When MoO3·H2O (Cmc2_1) is calculated with r²SCAN+D4, at 0 K, by one route, the spontaneous electric polarisation (P_s) is 37.3 μC/cm².